DFT results

We ran PBEsol on randomly placed Re atoms on Al sites in Al (Fm-3m) (2.9 per 100 lattice sites) and found that its typical dNN(Re–Re) is 4.40 Å, its typical distance d(Re–Al) to the closest Al atom is 2.71 Å and its typical dNN(Al–Al) is 2.79 Å.